Calculated properties

Q: What does optB88-vdW give for Ti$_{4}$BN$_{3}$ [Pm$\bar{3}$m, #221] (remark: doubtful: it includes the strain energy of another functional's geometry)?
A: The ΔH$_{f}$ is -1.85 eV per atom.

Task: estimate the r²SCAN result for Hf2Ta2CN3 [P3m1].
Answer: ΔH$_{f}$ -1.35 eV per atom

Q: What does r2SCAN+D4 give for Au$_{2}$Ga$_{2}$Se$_{3}$Te [R3m, #160] (remark: doubtful: it includes the strain energy of another functional's geometry)?
A: The ΔH$_{f}$ is -0.11 eV per atom.

Task: estimate the LDA result for Ga2Al2P3Sb [Cmm2].
Answer: ΔH$_{f}$ -0.38 eV per atom

Q: What does PET-OMAD-S (machine-learned potential) give for Pb$_{3}$P$_{4}$ [P$\bar{4}$3m, #215]?
A: The ΔH$_{f}$ is 0.40 eV per atom.

Task: estimate the BEEF-vdW result for Zr$_{3}$S$_{3}$Se$_{2}$Te [P3m1, #156].
Answer: ΔH$_{f}$ -1.40 eV per atom

Q: What does r²SCAN give for Fe$_{2}$Rh [Fd$\bar{3}$m, #227]?
A: The ΔH$_{f}$ is 0.02 eV per atom.

Q: What does RPA@r2SCAN give for KScSe2 [R-3m]?
A: The ΔH$_{f}$ is -1.86 eV per atom.